Calculated properties

compound; system; theory; remark; dopant solution energy (rocksalt SrO consumed, monoclinic HfO2 formed) [eV per Sr]; E_vac offset change vs. undoped film (dopant-side face − far face) [eV]
a free-standing (111) film of 6 cation layers cut from monoclinic (P21/c) Hf0.5Zr0.5O2; Hf and Zr in alternate planes, bare, doped with 1 Sr for Hf and 1 O vacancy per 49 Å² cell, dopants in the second cation layer; r2SCAN+rVV10; not checked against measurements; 0.279; -0.33